Computed values

monoclinic chromium hafnium telluride (CrHfTe4) (space group P2/m), scheme: MBD-FI, parts: layers; HSE06+TS (on r²SCAN+rVV10's structures); exfoliation energy in HSE06+TS 24.05 meV/Å²
trigonal titanium tungsten oxide (TiW2O8) (space group P-3m1), scheme: MBD-FI, parts: layers; HSE06+TS; exfoliation energy in HSE06+TS 43.9 meV/Å²